Computed values

Within r²SCAN+D3(BJ), the (100) CaY₂As₂ surface in P4/mbm, No. 127 (11.6 Å thick layer) is found to have a N(E) within ~0.2 eV of EF of 0.336 states/eV per atom.